DFT results

crystal & symmetry & theory & hole mass (harmonic mean over directions) [m_e] \\
\hline
cesium potassium rubidium selenide Cs₂KRbSe₆ & Cm & MS0 & 2.869 \\